- an isolated pair of neutral Co and Te atoms, lowest electronic state found, relative to the separate atoms: scalar-relativistic PBE0 (remark: not checked against measurements) potential energy of interaction with the atoms 0.3 Å apart 8714.8 eV, potential energy of interaction with the atoms 0.35 Å apart 5877.8 eV, potential energy of interaction with the atoms 0.4 Å apart 4109.6 eV, potential energy of interaction with the atoms 0.45 Å apart 2955.4 eV, potential energy of interaction with the atoms 0.5 Å apart 2115.2 eV, potential energy of interaction with the atoms 0.6 Å apart 1129.6 eV
- isolated neutral O–Co diatomic system, lowest state found, referenced to the free atoms: scalar-relativistic MP2 (remark: not checked against measurements) potential energy of interaction with the atoms 0.9 Å apart 35.39 eV, potential energy of interaction with the atoms 1 Å apart 18.65 eV, potential energy of interaction with the atoms 1.1 Å apart 8.307 eV, potential energy of interaction with the atoms 1.2 Å apart 2.136 eV, potential energy of interaction with the atoms 1.3 Å apart -0.616 eV, potential energy of interaction with the atoms 1.4 Å apart -2.582 eV
- isolated neutral Ti–V diatomic system, lowest state found, referenced to the free atoms: scalar-relativistic LDA (remark: not checked against measurements) potential energy of interaction with the atoms 1.8 Å apart -4.751 eV
- isolated neutral Be–Cl diatomic system, lowest state found, referenced to the free atoms: scalar-relativistic PBE0 (remark: not checked against measurements) potential energy of interaction with the atoms 0.3 Å apart 769.3 eV, potential energy of interaction with the atoms 0.35 Å apart 540.8 eV, potential energy of interaction with the atoms 0.4 Å apart 387.8 eV, potential energy of interaction with the atoms 0.45 Å apart 284.3 eV, potential energy of interaction with the atoms 0.5 Å apart 213.4 eV, potential energy of interaction with the atoms 0.6 Å apart 129.1 eV
- isolated neutral P–Pd diatomic system, lowest state found, referenced to the free atoms: scalar-relativistic MP2 (remark: not checked against measurements) potential energy of interaction with the atoms 0.6 Å apart 728.3 eV, potential energy of interaction with the atoms 0.7 Å apart 443.6 eV, potential energy of interaction with the atoms 0.8 Å apart 275.8 eV, potential energy of interaction with the atoms 0.9 Å apart 166.1 eV, potential energy of interaction with the atoms 1 Å apart 99.39 eV, potential energy of interaction with the atoms 1.1 Å apart 59.73 eV
- an isolated pair of neutral Ti and Hg atoms, lowest electronic state found, relative to the separate atoms: scalar-relativistic PBE0 (remark: not checked against measurements) potential energy of interaction with the atoms 0.3 Å apart 9863.0 eV, potential energy of interaction with the atoms 0.35 Å apart 6603.5 eV, potential energy of interaction with the atoms 0.4 Å apart 4525.6 eV, potential energy of interaction with the atoms 0.45 Å apart 3189.7 eV, potential energy of interaction with the atoms 0.5 Å apart 2315.3 eV, potential energy of interaction with the atoms 0.6 Å apart 1293.8 eV
- isolated neutral Pb–Bi diatomic system, lowest state found, referenced to the free atoms: scalar-relativistic r²SCAN (remark: not checked against measurements) potential energy of interaction with the atoms 0.45 Å apart 8685.5 eV, potential energy of interaction with the atoms 0.5 Å apart 6115.4 eV, potential energy of interaction with the atoms 0.6 Å apart 3302.9 eV, potential energy of interaction with the atoms 0.7 Å apart 1916.8 eV, potential energy of interaction with the atoms 0.8 Å apart 1155.1 eV, potential energy of interaction with the atoms 0.9 Å apart 719.5 eV
- isolated neutral Ne–Zr diatomic system, lowest state found, referenced to the free atoms: scalar-relativistic LDA (remark: not checked against measurements) potential energy of interaction with the atoms 1.8 Å apart 1.762 eV, potential energy of interaction with the atoms 2 Å apart 0.648 eV, potential energy of interaction with the atoms 2.2 Å apart 0.236 eV, potential energy of interaction with the atoms 2.4 Å apart 0.079 eV, potential energy of interaction with the atoms 2.6 Å apart 0.029 eV, potential energy of interaction with the atoms 2.8 Å apart 0.017 eV
- an isolated pair of neutral Cs and Ta atoms, lowest electronic state found, relative to the separate atoms: scalar-relativistic MP2 (remark: not checked against measurements; lacks spin-orbit coupling, which matters here) potential energy of interaction with the atoms 2.4 Å apart 0.834 eV, potential energy of interaction with the atoms 2.6 Å apart 0.026 eV, potential energy of interaction with the atoms 2.8 Å apart -0.409 eV
- isolated neutral Pd–I diatomic system, lowest state found, referenced to the free atoms: scalar-relativistic ωB97M-V (remark: not checked against measurements) potential energy of interaction with the atoms 0.35 Å apart 9094.6 eV, potential energy of interaction with the atoms 0.4 Å apart 6301.8 eV, potential energy of interaction with the atoms 0.45 Å apart 4568.3 eV, potential energy of interaction with the atoms 0.5 Å apart 3398.5 eV, potential energy of interaction with the atoms 0.6 Å apart 1932.5 eV, potential energy of interaction with the atoms 0.7 Å apart 1117.8 eV
- isolated neutral Ta–Os diatomic system, lowest state found, referenced to the free atoms: scalar-relativistic PBE0 (remark: not checked against measurements; lacks spin-orbit coupling, which matters here) potential energy of interaction with the atoms 1.1 Å apart 159.0 eV, potential energy of interaction with the atoms 1.2 Å apart 93.51 eV, potential energy of interaction with the atoms 1.3 Å apart 53.53 eV, potential energy of interaction with the atoms 1.4 Å apart 29.02 eV, potential energy of interaction with the atoms 1.5 Å apart 14.08 eV, potential energy of interaction with the atoms 1.6 Å apart 5.102 eV
- isolated neutral Ag–Sb diatomic system, lowest state found, referenced to the free atoms: scalar-relativistic PBE0 (remark: not checked against measurements) potential energy of interaction with the atoms 1.4 Å apart 46.61 eV, potential energy of interaction with the atoms 1.5 Å apart 29.62 eV, potential energy of interaction with the atoms 1.6 Å apart 18.62 eV, potential energy of interaction with the atoms 1.8 Å apart 6.726 eV, potential energy of interaction with the atoms 2 Å apart 1.589 eV, potential energy of interaction with the atoms 2.2 Å apart -0.580 eV
- isolated neutral Rh–Rh atom pair, lowest state found, referenced to the free atoms: scalar-relativistic Hartree-Fock (remark: not checked against measurements) potential energy of interaction with the atoms 0.35 Å apart 8124.4 eV, potential energy of interaction with the atoms 0.4 Å apart 5566.3 eV, potential energy of interaction with the atoms 0.45 Å apart 3956.9 eV, potential energy of interaction with the atoms 0.5 Å apart 2908.2 eV, potential energy of interaction with the atoms 0.6 Å apart 1661.4 eV, potential energy of interaction with the atoms 0.7 Å apart 965.8 eV
- isolated neutral Rb–Mo diatomic system, lowest state found, referenced to the free atoms: scalar-relativistic Hartree-Fock (remark: not checked against measurements) potential energy of interaction with the atoms 0.8 Å apart 488.4 eV, potential energy of interaction with the atoms 0.9 Å apart 316.1 eV, potential energy of interaction with the atoms 1 Å apart 207.5 eV, potential energy of interaction with the atoms 1.1 Å apart 137.5 eV, potential energy of interaction with the atoms 1.2 Å apart 92.51 eV, potential energy of interaction with the atoms 1.3 Å apart 63.19 eV
- isolated neutral Mg–Ge diatomic system, lowest state found, referenced to the free atoms: scalar-relativistic PBE0 (remark: not checked against measurements) potential energy of interaction with the atoms 0.2 Å apart 7347.4 eV, potential energy of interaction with the atoms 0.25 Å apart 4647.2 eV, potential energy of interaction with the atoms 0.3 Å apart 3041.8 eV, potential energy of interaction with the atoms 0.35 Å apart 2061.9 eV, potential energy of interaction with the atoms 0.4 Å apart 1439.3 eV, potential energy of interaction with the atoms 0.45 Å apart 1034.9 eV
- isolated neutral S–Ag diatomic system, lowest state found, referenced to the free atoms: scalar-relativistic LDA (remark: not checked against measurements) potential energy of interaction with the atoms 1.2 Å apart 39.58 eV, potential energy of interaction with the atoms 1.3 Å apart 24.28 eV, potential energy of interaction with the atoms 1.4 Å apart 14.33 eV, potential energy of interaction with the atoms 1.5 Å apart 7.783 eV, potential energy of interaction with the atoms 1.6 Å apart 3.480 eV, potential energy of interaction with the atoms 1.8 Å apart -1.065 eV
- isolated neutral Nb–Cd diatomic system, lowest state found, referenced to the free atoms: scalar-relativistic ωB97M-V (remark: not checked against measurements) potential energy of interaction with the atoms 2.2 Å apart 1.607 eV, potential energy of interaction with the atoms 2.4 Å apart 0.447 eV, potential energy of interaction with the atoms 2.6 Å apart -0.054 eV, potential energy of interaction with the atoms 2.8 Å apart -0.279 eV
- isolated neutral Sb–Pb diatomic system, lowest state found, referenced to the free atoms: scalar-relativistic Hartree-Fock (remark: not checked against measurements) potential energy of interaction with the atoms 0.9 Å apart 586.9 eV, potential energy of interaction with the atoms 1 Å apart 374.8 eV, potential energy of interaction with the atoms 1.1 Å apart 240.1 eV
- an isolated pair of neutral K and La atoms, lowest electronic state found, relative to the separate atoms: scalar-relativistic PBE0 (remark: not checked against measurements) potential energy of interaction with the atoms 0.6 Å apart 1019.7 eV, potential energy of interaction with the atoms 0.7 Å apart 611.1 eV, potential energy of interaction with the atoms 0.8 Å apart 392.3 eV, potential energy of interaction with the atoms 0.9 Å apart 264.0 eV, potential energy of interaction with the atoms 1 Å apart 181.3 eV, potential energy of interaction with the atoms 1.1 Å apart 123.6 eV
- an isolated pair of neutral Mg and Au atoms, lowest electronic state found, relative to the separate atoms: scalar-relativistic LDA (remark: not checked against measurements) potential energy of interaction with the atoms 0.25 Å apart 8950.1 eV, potential energy of interaction with the atoms 0.3 Å apart 5729.8 eV, potential energy of interaction with the atoms 0.35 Å apart 3856.3 eV, potential energy of interaction with the atoms 0.4 Å apart 2695.2 eV, potential energy of interaction with the atoms 0.45 Å apart 1927.0 eV, potential energy of interaction with the atoms 0.5 Å apart 1399.7 eV
- isolated neutral P–Cr diatomic system, lowest state found, referenced to the free atoms: scalar-relativistic ωB97M-V (remark: not checked against measurements) potential energy of interaction with the atoms 1.8 Å apart -0.766 eV, potential energy of interaction with the atoms 2 Å apart -1.846 eV
- an isolated pair of neutral F and Ti atoms, lowest electronic state found, relative to the separate atoms: scalar-relativistic Hartree-Fock (remark: not checked against measurements) potential energy of interaction with the atoms 0.4 Å apart 887.3 eV, potential energy of interaction with the atoms 0.45 Å apart 651.4 eV, potential energy of interaction with the atoms 0.5 Å apart 474.2 eV, potential energy of interaction with the atoms 0.6 Å apart 251.6 eV, potential energy of interaction with the atoms 0.7 Å apart 139.5 eV, potential energy of interaction with the atoms 0.8 Å apart 81.48 eV
- isolated neutral Ti–Ag diatomic system, lowest state found, referenced to the free atoms: scalar-relativistic r²SCAN (remark: not checked against measurements; r2SCAN's free Ti atom has a configuration that isn't the lowest in CCSD(T)) potential energy of interaction with the atoms 1.5 Å apart 13.56 eV, potential energy of interaction with the atoms 1.6 Å apart 8.614 eV, potential energy of interaction with the atoms 1.8 Å apart 2.900 eV, potential energy of interaction with the atoms 2 Å apart 0.253 eV, potential energy of interaction with the atoms 2.2 Å apart -0.971 eV, potential energy of interaction with the atoms 2.4 Å apart -1.481 eV
- isolated neutral F–Zr diatomic system, lowest state found, referenced to the free atoms: scalar-relativistic PBE0 (remark: not checked against measurements) potential energy of interaction with the atoms 1.6 Å apart -4.952 eV